Formula & Space group & Method & Remark & Conduction-band effective mass [m₀] \\
\hline
Ca2OS & R-3m & optB88-vdW & - & 0.49 \\
Pb$_2$Zn$_4$Se$_4$TeS & Cm & r²SCAN & - & 0.49 \\
MgCs$_2$SiS$_4$ & I$\bar{4}$2m & rMGGAC & - & 0.39 \\
Pt4Sn3SiS4 & P1 & r²SCAN & - & 0.23 \\
La$_3$Se$_2$SF$_3$ & R32 & r²SCAN & - & 0.41 \\
K$_6$H$_4$IBr & C2/m & HSE06 & doubtful & 0.58 \\
CdRbSbCl$_6$ & P312 & r²SCAN & doubtful & 1.24 \\
ScLa$_2$SbTe$_6$ & Cm & LDA & - & 0.69 \\
Rb2ThCl4IBr & Cm & PBEsol & doubtful & 6.75 \\
InAl3P2Sb2 & Cmm2 & r²SCAN & - & 0.22 \\
SnPbY$_2$O$_6$ & R$\bar{3}$ & PBEsol & doubtful & 1.15 \\
Zn3Se2Te & Pmm2 & PBEsol & - & 0.09 \\
NbRb$_3$O$_4$ & Imm2 & LDA & - & 0.53 \\
MgPbSeS & I41md & r²SCAN & - & 0.21 \\
TlInPbBr2I2 & Cm & PBEsol & - & 0.54 \\
TlGeSbI6 & P312, No. 149 & PBEsol & - & 0.37 \\